First-principles data

Rh on Ga's site in beta-Ga2O3 in C2/m (on the Ga site with 6 O neighbours at a mean 2.00 Å, net spin 2 μB at charge +2 and 1 μB at charge +1) was studied in HISS (remark: such values missed their lab check), where its FWHM at 0 K of the luminescence from electron capture by a centre of charge +2 equals 0.51 eV.